First-principles data

Formula & Symmetry & Theory & Average volume per atom [Å³ per atom] \\
\hline
orthorhombic Al$_{2}$PSb & Fdd2, #43 & HSE06 & 24 \\